Computed values

[vdW-DF2] Cd4 Hg1 S1 Se4 (Imm2) (remark: doubtful: it includes the strain energy of another functional's geometry): formation energy per atom = -0.46 eV atom⁻¹